Calculations on an O atom (bonded to 3 Ga; 3.29 Å from the defect) at an O vacancy (charge +2; the missing O was bonded to 3 Ga; nearest metals Ga at 2.0 Å, Ga at 2.2 Å, Ga at 2.4 Å, Zn at 3.1 Å and Ga at 3.1 Å) in amorphous Ga-Zn-O with Ga:Zn = 2:1 with r2SCAN (remark: not checked against measurements; a learned potential made the glass; without the cell's charged background, about 0.2 eV higher per unit of positive charge; with the core hole its sign may differ) yield an O 1s XPS binding energy shift (initial-state approximation) referenced to the mean of all O sites in the defect-free film of 0.53 eV and an initial-state O 1s core-level shift (CLS) from the same atom's binding energy in the pristine structure of 0.10 eV.

With r2SCAN, we obtain for an O atom (bonded to 4 Zn; 3.60 Å from the defect) at an O vacancy holding two H (charge +2; as one H on metal and a hydroxyl; the missing O was bonded to 4 Zn; nearest metals Zn at 2.0 Å, Zn at 2.3 Å, Zn at 2.3 Å, Zn at 2.3 Å and Zn at 3.5 Å) in a-InGaZnO (In:Ga:Zn = 1:1:4) (remark: not checked against measurements; a learned potential made the glass; without the cell's charged background, about 0.2 eV higher per unit of positive charge; with the core hole its sign may differ) an O 1s XPS binding energy shift (initial-state approximation) referenced to the mean of all O sites in the defect-free film of -0.11 eV and an initial-state O 1s core-level shift (CLS) from the same atom's binding energy in the pristine structure of 0.10 eV.

Calculations on an O atom (bonded to 2 In and 1 Zn; to 2 In and 2 Zn without the defect; 2.30 Å from the defect) at an O vacancy holding two H (charge +2; as one H on metal and a hydroxyl; the missing O was bonded to 3 In and 1 Zn; nearest metals Zn at 2.1 Å, In at 2.1 Å, In at 2.2 Å, In at 2.7 Å and Zn at 2.8 Å) in amorphous In-Zn-O with In:Zn = 1:3 with r2SCAN (remark: not checked against measurements; a learned potential made the glass; without the cell's charged background, about 0.2 eV higher per unit of positive charge; with the core hole its sign may differ) yield an O 1s XPS binding energy shift (initial-state approximation) referenced to the mean of all O sites in the defect-free film of 0.23 eV and an initial-state O 1s core-level shift (CLS) from the same atom's binding energy in the pristine structure of 0.06 eV.

With r2SCAN, we obtain for an O atom (bonded to 2 Ga and 1 Zn; 3.03 Å from the defect) at an O vacancy holding one H (charge -1; as H on metal; the missing O was bonded to 1 Ga and 2 Zn; nearest metals Ga at 1.8 Å, Zn at 2.1 Å, In at 2.5 Å, Zn at 3.0 Å and Zn at 3.4 Å) in glassy InGaZnO4 (remark: not checked against measurements; a learned potential made the glass; metals trap two of the electrons, and in HSE06 such forms are almost never as stable as charge +1; includes a lasting rearrangement of the glass; without the cell's charged background, about 0.2 eV higher per unit of positive charge; with the core hole its sign may differ) an O 1s XPS binding energy shift (initial-state approximation) referenced to the mean of all O sites in the defect-free film of 0.43 eV and an initial-state O 1s core-level shift (CLS) from the same atom's binding energy in the pristine structure of 0.18 eV.

With r2SCAN, we obtain for an O atom (bonded to 1 In and 2 Ga; 2.33 Å from the defect) at interstitial H (charge +1; as a hydroxyl; nearest metals Ga at 2.5 Å, In at 2.7 Å, Ga at 2.8 Å, Zn at 2.8 Å and In at 2.9 Å) in a-InGaZnO (In:Ga:Zn = 2:2:1) (remark: not checked against measurements; a learned potential made the glass; without the cell's charged background, about 0.2 eV higher per unit of positive charge; with the core hole its sign may differ) an O 1s XPS binding energy shift (initial-state approximation) referenced to the mean of all O sites in the defect-free film of -0.27 eV and an initial-state O 1s core-level shift (CLS) from the same atom's binding energy in the pristine structure of 0.10 eV.

With r2SCAN, we obtain for an O atom (bonded to 1 Ga and 2 Zn; 3.29 Å from the defect) at an O vacancy holding one H (charge +1; as H on metal; the missing O was bonded to 1 In, 2 Ga and 1 Zn; nearest metals Zn at 1.9 Å, In at 2.0 Å, Ga at 2.4 Å, Ga at 2.9 Å and Ga at 3.2 Å) in a-InGaZnO (In:Ga:Zn = 1:2:1) (remark: not checked against measurements; a learned potential made the glass; includes a lasting rearrangement of the glass; without the cell's charged background, about 0.2 eV higher per unit of positive charge; with the core hole its sign may differ) an O 1s XPS binding energy shift (initial-state approximation) referenced to the mean of all O sites in the defect-free film of -0.32 eV and an initial-state O 1s core-level shift (CLS) from the same atom's binding energy in the pristine structure of 0.04 eV.

With r2SCAN, we obtain for an O atom (bonded to 3 In; to 4 In without the defect; 3.66 Å from the defect) at an O vacancy (charge 0; the missing O was bonded to 4 In; nearest metals In at 1.7 Å, In at 2.3 Å, In at 2.6 Å, In at 2.7 Å and Ga at 3.4 Å) in a-InGaZnO (In:Ga:Zn = 10:1:1) (remark: not checked against measurements; a learned potential made the glass; it may ionize in a larger cell; with the core hole its sign may differ) an O 1s XPS binding energy shift (initial-state approximation) referenced to the mean of all O sites in the defect-free film of -0.31 eV and an initial-state O 1s core-level shift (CLS) from the same atom's binding energy in the pristine structure of -0.26 eV.

Calculations on an O atom (bonded to 3 In and 1 Zn; 2.72 Å from the defect) at interstitial H (charge -1; as a hydroxyl; nearest metals Zn at 2.4 Å, Zn at 2.4 Å, Zn at 2.5 Å, In at 2.8 Å and In at 2.9 Å) in a-InGaZnO (In:Ga:Zn = 3:1:2) with r2SCAN (remark: not checked against measurements; a learned potential made the glass; metals trap two of the electrons, and in HSE06 such forms are almost never as stable as charge +1; without the cell's charged background, about 0.2 eV higher per unit of positive charge; with the core hole its sign may differ) yield an O 1s XPS binding energy shift (initial-state approximation) referenced to the mean of all O sites in the defect-free film of 0.07 eV and an initial-state O 1s core-level shift (CLS) from the same atom's binding energy in the pristine structure of -0.31 eV.

With r2SCAN, we obtain for an O atom (bonded to 4 Ga; to 3 Ga without the defect; 2.63 Å from the defect) at an O vacancy holding one H (charge +1; as H on metal; the missing O was bonded to 3 Ga; nearest metals Ga at 1.7 Å, Ga at 1.8 Å, Ga at 2.2 Å, Ga at 3.5 Å and Ga at 3.5 Å) in amorphous Ga-Zn-O with Ga:Zn = 5:1 (remark: not checked against measurements; a learned potential made the glass; without the cell's charged background, about 0.2 eV higher per unit of positive charge; with the core hole its sign may differ) an O 1s XPS binding energy shift (initial-state approximation) referenced to the mean of all O sites in the defect-free film of 0.47 eV and an initial-state O 1s core-level shift (CLS) from the same atom's binding energy in the pristine structure of 0.77 eV.

With r2SCAN, we obtain for an O atom (bonded to 3 In and 1 Zn; 3.65 Å from the defect) at interstitial H (charge -1; as H on metal; nearest metals Zn at 1.7 Å, In at 1.8 Å, In at 2.4 Å, In at 3.1 Å and Zn at 3.6 Å) in a-InGaZnO (In:Ga:Zn = 2:1:2) (remark: not checked against measurements; a learned potential made the glass; usually not the lowest form at this charge; without the cell's charged background, about 0.2 eV higher per unit of positive charge; with the core hole its sign may differ) an O 1s XPS binding energy shift (initial-state approximation) referenced to the mean of all O sites in the defect-free film of 0.42 eV and an initial-state O 1s core-level shift (CLS) from the same atom's binding energy in the pristine structure of -0.08 eV.

With r2SCAN, we obtain for an O atom (bonded to 4 In; 3.15 Å from the defect) at an O vacancy holding two H (charge 0; as two H on metals; the missing O was bonded to 4 In; nearest metals In at 2.0 Å, In at 2.1 Å, In at 2.9 Å, In at 3.2 Å and In at 3.6 Å) in glassy In2O3 (remark: not checked against measurements; a learned potential made the glass; the structure isn't a minimum in HSE06; with the core hole its sign may differ) an O 1s XPS binding energy shift (initial-state approximation) referenced to the mean of all O sites in the defect-free film of 0.29 eV and an initial-state O 1s core-level shift (CLS) from the same atom's binding energy in the pristine structure of 0.16 eV.

Calculations on an O atom (bonded to 1 In and 2 Ga; 3.01 Å from the defect) at interstitial H (charge +1; as a hydroxyl; nearest metals In at 2.7 Å, In at 2.7 Å, In at 2.7 Å, Ga at 3.0 Å and In at 3.3 Å) in amorphous In-Ga-O with In:Ga = 1:1 with r2SCAN (remark: not checked against measurements; a learned potential made the glass; without the cell's charged background, about 0.2 eV higher per unit of positive charge; with the core hole its sign may differ) yield an O 1s XPS binding energy shift (initial-state approximation) referenced to the mean of all O sites in the defect-free film of -0.63 eV and an initial-state O 1s core-level shift (CLS) from the same atom's binding energy in the pristine structure of -0.70 eV.

With r2SCAN, we obtain for an O atom (bonded to 3 In and 1 Zn; 3.45 Å from the defect) at interstitial H (charge -1; as H on metal; nearest metals In at 1.8 Å, Zn at 1.9 Å, In at 2.3 Å, Ga at 2.5 Å and Zn at 3.4 Å) in amorphous In-Ga-Zn oxide (In:Ga:Zn = 5:1:3) (remark: not checked against measurements; a learned potential made the glass; usually not the lowest form at this charge; without the cell's charged background, about 0.2 eV higher per unit of positive charge; with the core hole its sign may differ) an O 1s XPS binding energy shift (initial-state approximation) referenced to the mean of all O sites in the defect-free film of -0.15 eV and an initial-state O 1s core-level shift (CLS) from the same atom's binding energy in the pristine structure of 0.04 eV.

With r2SCAN, we obtain for an O atom (bonded to 1 Ga and 2 Zn; 2.70 Å from the defect) at an O vacancy (charge 0; the missing O was bonded to 1 In and 3 Zn; nearest metals In at 1.2 Å, Zn at 2.0 Å, Zn at 2.4 Å, Zn at 2.8 Å and Zn at 3.3 Å) in a-InGaZnO (In:Ga:Zn = 3:1:1) (remark: not checked against measurements; a learned potential made the glass; with the core hole its sign may differ) an O 1s XPS binding energy shift (initial-state approximation) referenced to the mean of all O sites in the defect-free film of 0.11 eV and an initial-state O 1s core-level shift (CLS) from the same atom's binding energy in the pristine structure of 0.33 eV.

With r2SCAN, we obtain for an O atom (bonded to 2 In and 1 Zn; 3.98 Å from the defect) at an O vacancy holding one H (charge -1; as H on metal; the missing O was bonded to 3 In; nearest metals In at 1.5 Å, In at 2.1 Å, In at 2.4 Å, Zn at 2.4 Å and In at 3.6 Å) in amorphous In-Zn oxide (In:Zn = 2:1) (remark: not checked against measurements; a learned potential made the glass; it may ionize in a larger cell; metals trap two of the electrons, and in HSE06 such forms are almost never as stable as charge +1; includes a lasting rearrangement of the glass; without the cell's charged background, about 0.2 eV higher per unit of positive charge; with the core hole its sign may differ) an O 1s XPS binding energy shift (initial-state approximation) referenced to the mean of all O sites in the defect-free film of -0.41 eV and an initial-state O 1s core-level shift (CLS) from the same atom's binding energy in the pristine structure of 0.06 eV.

With r2SCAN, we obtain for an O atom (bonded to 3 Zn; 3.20 Å from the defect) at an O vacancy holding one H (charge -1; as H on metal; the missing O was bonded to 2 Ga and 2 Zn; nearest metals Ga at 1.5 Å, Ga at 1.6 Å, Zn at 1.9 Å, Zn at 2.4 Å and Zn at 2.9 Å) in amorphous Ga-Zn-O with Ga:Zn = 1:1 (remark: not checked against measurements; a learned potential made the glass; metals trap two of the electrons, and in HSE06 such forms are almost never as stable as charge +1; without the cell's charged background, about 0.2 eV higher per unit of positive charge; with the core hole its sign may differ) an O 1s XPS binding energy shift (initial-state approximation) referenced to the mean of all O sites in the defect-free film of -0.99 eV and an initial-state O 1s core-level shift (CLS) from the same atom's binding energy in the pristine structure of 0.09 eV.